- the reaction Ru(cymene)* → Ru(cyclo[C(CH(CH3)2)CHCHC(CH2)CHCH])* + H* on Ru(0001), cymene: p-cymene: rev-vdW-DF2 (remark: this method puts whole depositions too far uphill) reaction energy (each species adsorbed separately) -0.49 eV